Simulation summary

With DFT-PBE, we obtain for NaLiTaNbO6 (C2, no. 5) (remark: doubtful: it includes the strain energy of another functional's geometry) an enthalpy of mixing ΔH_mix from the C2 end members Li2TaNbO6 and Na2TaNbO6 of -5.057 meV atom⁻¹.